Computed values

At the HSE06 with spin–orbit coupling level, electrons in ZrS3 [Cmcm] shows a Seebeck coefficient at 300 K (doping 1e+18 per cm³) of -505 μV/K, a Seebeck coefficient at 300 K (doping 1e+19 per cm³) of -309 μV/K, a Seebeck coefficient at 300 K (doping 1e+20 per cm³) of -132 μV/K and a Seebeck coefficient at 300 K (doping 1e+21 per cm³) of -25 μV/K.

At the HSE06 with spin–orbit coupling level, palladium arsenide (Pd2As) [Cmc2_1, no. 36] shows a undoped Seebeck coefficient with scattering by density of states (300 K) of 4 μV/K, a undoped Seebeck coefficient with scattering by density of states (600 K) of 1 μV/K and a undoped Seebeck coefficient with scattering by density of states (900 K) of -4 μV/K.

According to r2SCAN+U, CaFeGaO4 [Cmcm] has a mean phonon frequency (Ca) of 234 cm-1, a mean phonon frequency (Fe) of 264 cm-1, a mean phonon frequency (Ga) of 238 cm-1 and a mean phonon frequency (O) of 437 cm-1.

According to r²SCAN, FPSrZn [P4/nmm, no. 129] (at 600 K) has a frequency below which heat is carried (50%) of 62 cm-1 and a frequency below which heat is carried (90%) of 133 cm-1.